First-principles data

At the PBEsol level, the (010) face of Fe2P2O7 [C2/m] (8.0 Å film) shows a net moment of 0.73 μB/atom.